First-principles data

r2SCAN meta-GGA run on GaAs (F-43m, #216), ordered C-for-Ga substitution (1 per 8 Ga sites), cell formula Ga7CAs8, SG F-43m, charge 0, tensile axis [111], other σij = 0 (remark: the structure may change to another form before the highest stress; run without spin, though a magnetic state lies lower at the highest stress) finished: distance between the C-As neighbours that the load stretches most (at 22.5% tensile strain) = 4.138 Å